First-principles data

According to DFT-PBEsol, Cu self-diffusion along the coincidence interface of Cu(111) with Al-terminated α-Al2O3(0001) (coincidence-site match of 13:4 surface cells, θ = 13.9°, Al2O3 strain -4.2%, -4.2%) (remark: the same calculation in r2SCAN missed its lab check; an idealized interface; metastable, as the host can rebuild around the defect; the cell's two interfaces act on each other across the thin layer) has an E_f(Cu_i) of 0.57 eV.